4H-SiC, vacancy–Ti complex (V_Si–Ti_Si), 4H polytype, charge -2, spin 1, on the hexagonal site of Si and the quasi-cubic site of Si, about Cs symmetry, nucleus: C with 3 Si at 1.83 Å, with the most spin, mean of 2 alike; PBEsol on HSE06 geometries; isotropic ¹³C hyperfine coupling a 49.0 MHz; axial ¹³C hyperfine coupling b (A∥ = a + 2b) 20.6 MHz; net spin on the atom (in its Voronoi cell) 0.482 electrons